DFT results

triclinic In2SiO3 in P1 was studied in r²SCAN, where its density equals 5.17 g cm⁻³, its signed distance to the hull of all other phases (positive above) equals 46 meV per atom, its atomisation energy per atom equals 4.99 eV per atom and its total density of states (TDOS) at EF equals 0.09 per eV per atom. Within r²SCAN, monoclinic Ga2Mg3O4 in P2_1/m is found to have a density of 4.61 g cm⁻³, a signed distance to the hull of all other phases (positive above) of 57 meV per atom, an atomisation energy per atom of 4.79 eV per atom and a total density of states (TDOS) at EF of 0.05 per eV per atom. The (210) face of cubic Fe3VScLu in P2_13 was studied in r²SCAN, where its E_surf equals 2.04 J/m^2. Ti2TaC3 in Pnma was studied in PBEsol+DMFT at 600 K with a fixed double counting, where its magnetic-ion share of the DMFT DOS at the gap edge where that share is smaller (0 if gapless or if a wide band sets the gap) equals 0.00 %. Within r2SCAN+U, MgNiO2 in R-3m is found to have a total magnetic moment per atom of 0.00 μB per atom. Within r2SCAN+rVV10, trigonal Rh2TeO6 in P-31m is found to have a rigidity modulus of 54 GPa and an E of 133 GPa. Within r²SCAN, monoclinic TcVNaO5 in C2/c is found to have an E_f of -2.18 eV per atom. Within r²SCAN, orthorhombic HfThLiN3 in Pnma (no spin) is found to have an E_f of -1.60 eV per atom. hexagonal Ir3Ca in P6_3/mmc was studied in r²SCAN, where its density equals 14.61 g cm⁻³, its signed distance to the hull of all other phases (positive above) equals 89 meV per atom, its atomisation energy per atom equals 6.18 eV per atom and its total density of states (TDOS) at EF equals 1.06 per eV per atom. tetragonal MnVHfC in I4mm was studied in r²SCAN, where its computed band gap equals 0.00 eV. Within r2SCAN+rVV10, monoclinic LaSi3As5 in P2_1 is found to have a cell volume per atom of 23.1 Å^3/atom. Within r2SCAN+U+rVV10, Ni5O5·H2O in P-1 is found to have a computed band gap of 2.90 eV.